Computed values

Compound	Symmetry	System	Theory	Remark	Result
monoclinic Sn2GeSi21	Cm	-	PW91	doubtful: it includes the strain energy of another functional's geometry	E_mix (ref. SnSi7 and GeSi7, both Cm) -1.612 meV atom⁻¹
rhombohedral AgCrSeTe (11-20)	R3m	6.5 Å thick film	DFT-PBEsol	-	specific surface energy 0.3 J/m²
tetragonal CaCo2P2 (100)	I4/mmm	5.7 Å thick film	DFT (LDA)	-	electron work function 4.2 eV
orthorhombic In3P2Sb	Imm2	-	RPBE+D3	doubtful: it includes the strain energy of another functional's geometry	enthalpy of formation -0.2 eV/atom
rock-salt YbTe (001)	-	6.2 Å thick film	DFT-r2SCAN	doubtful	ionisation energy 3.0 eV
In2PAs	P3m1	(11-20) surface, 4.2 Å film	optB88-vdW	-	ionisation energy 5.5 eV
trigonal WMoN2	P3m1	C incorporated on the N sublattice (CN) (next to 1 Mo and 3 W), 1 of 18 replaced	DFT-PBEsol	-	average DOS within approximately ±0.4 eV of the Fermi level 0.661 states/eV per atom
cubic Cu3Rh	Pm-3m	-	DFT-PBE	-	enthalpy of formation 0.0 eV/atom
Ga4P2AsSb	R3m	(11-20) surface, 4.1 Å film	DFT-PBE	-	EA 3.7 eV
monoclinic Si3CGe2	Cm	B incorporated on the C sublattice (BC) (site 1 of 2), 1 of 6 replaced	DFT-r2SCAN	-	unit cell dimension a 13.72 angstrom; cell length b 3.567 angstrom; lattice parameter c 8.692 angstrom; doped-site bond distance d_avg, averaged over the 4 nearest neighbours 2.052 angstrom; ΔV/V (per-atom volumes) 0.706 %
Sb2Se3	-	sheet	DFT-r2SCAN	-	EA 4.7 eV
trigonal CdHgSe2 (11-20)	P3m1	8.7 Å thick film	revPBE+D3(BJ)	doubtful: it includes the strain energy of another functional's geometry	specific surface energy 0.4 J/m²